Computed values

| formula | case | method | remark | initial-state ΔBE(Zn 1s) vs. the Zn mean in the defect-free film [eV] | Zn 1s binding energy shift in the initial-state approximation, relative to the same atom without the defect [eV] |
|---|---|---|---|---|---|
| amorphous InGaZnO4 of low density (5.24 g/cm³) | Zn atom (bonded to 4 O; 3.81 Å from the defect) at an O vacancy (charge 0; the missing O was bonded to 1 In, 1 Ga and 1 Zn; nearest metals In at 1.4 Å, Ga at 1.4 Å, Zn at 2.6 Å, Zn at 3.4 Å and Zn at 3.5 Å) | r2SCAN meta-GGA | not checked against measurements; a learned potential made the glass; with the core hole its sign may differ | 0.40 | 0.18 |
| a-InGaZnO (In:Ga:Zn = 1:3:6) | Zn atom (bonded to 4 O; to 5 O without the defect; 2.88 Å from the defect) at an O vacancy holding one H (charge -1; as H on metal; the missing O was bonded to 2 Ga and 2 Zn; nearest metals Ga at 1.8 Å, Ga at 2.2 Å, Zn at 2.4 Å, Zn at 2.6 Å and Zn at 2.9 Å) | r2SCAN meta-GGA | not checked against measurements; a learned potential made the glass; metals trap two of the electrons, and in HSE06 such forms are almost never as stable as charge +1; without the cell's charged background, about 0.2 eV higher per unit of positive charge; with the core hole its sign may differ | -0.14 | -0.02 |
| a-InZnO (In:Zn = 1:3) | Zn atom (with a share of the trapped electrons; neighbours O at 1.99, 2.04 and 2.05 Å; nearest metal Zn at 2.37 Å; 2.03 Å from the defect) at interstitial H (charge -1; as a hydroxyl; nearest metals Zn at 2.0 Å, Zn at 2.2 Å, Zn at 2.6 Å, In at 2.6 Å and Zn at 2.7 Å) | r2SCAN meta-GGA | not checked against measurements; a learned potential made the glass; it may ionize in a larger cell; metals trap two of the electrons, and in HSE06 such forms are almost never as stable as charge +1; without the cell's charged background, about 0.2 eV higher per unit of positive charge; with the core hole its sign may differ | 0.61 | 0.27 |